With r2SCAN+rVV10, we obtain for freestanding 1T-SnS2 monolayer with one Cr adatom (remark: the adatom has sunk in, nearly as a split interstitial; not checked against measurements) a binding energy of the free neutral atom to the sheet (positive if bound) of 3.24 eV. With rev-vdW-DF2, we obtain for an adatom of Fe on free-standing monolayer 2H-MoTe2 (remark: the same atoms are lower as another defect; not checked against measurements) a binding energy of the free neutral atom to the sheet (positive if bound) of 1.86 eV. Calculations on Mg adatom on free-standing monolayer 2H-MoSe2 with rev-vdW-DF2 (remark: not checked against measurements) yield a binding energy of the free neutral atom to the sheet (positive if bound) of 0.37 eV. Calculations on an adatom of Ni on free-standing monolayer MoS2 (2H) under 2% biaxial tension with r2SCAN+rVV10 (remark: not checked against measurements) yield a binding energy of the free neutral atom to the sheet (positive if bound) of 3.36 eV. Calculations on Zn adatom on free-standing monolayer 2H-WSe2 with r2SCAN+rVV10 (remark: not checked against measurements) yield a binding energy of the free neutral atom to the sheet (positive if bound) of 0.18 eV. With HSE06 hybrid DFT, we obtain for an adatom of F on the S face on free-standing monolayer WSSe (Janus 2H) (remark: not checked against measurements) a binding energy of the free neutral atom to the sheet (positive if bound) of 1.01 eV.